First-principles data

amorphous mixed oxide of indium, gallium and zinc in the atomic proportions 2:1:3, O atom (neighbours Ga at 1.93 Å (which has 4 O), Zn at 1.97 Å (4 O), Ga at 2.01 Å (5 O), Zn at 2.19 Å (5 O)), defect-free, quenched sample 2
functional: r2SCAN ΔSCF
remark: not checked against measurements; a learned potential made the glass
core-level O 1s binding-energy shift (relative to its element's mean in the defect-free film): 0.47 eV

amorphous mixed oxide of indium, gallium and zinc in the atomic proportions 1:3:2, O atom (neighbours Ga at 1.82 Å (which has 4 O), Zn at 1.87 Å (4 O), Ga at 1.88 Å (3 O); 3.06 Å from the defect) at an O vacancy (charge 0; the missing O was bonded to 3 Ga; nearest metals Ga at 1.4 Å, Ga at 1.7 Å, Ga at 1.9 Å, Zn at 3.5 Å and Zn at 3.5 Å)
functional: LAK ΔSCF on r2SCAN geometries
remark: not checked against measurements; a learned potential made the glass
core-level O 1s binding-energy shift (relative to its element's mean in the defect-free film): -0.21 eV